Crystal; Symmetry; Case; Theory; Remark; Result
sanguite (potassium copper trichloride); P21/c; (001) facet, 8.6 Å film; r²SCAN; "not the ground state; doubtful"; ionization potential 6.52 eV
PtN2O2; R-3m; Ni(Pt) center, 1 in 7; r²SCAN+rVV10; -; substitution energy -0.60 eV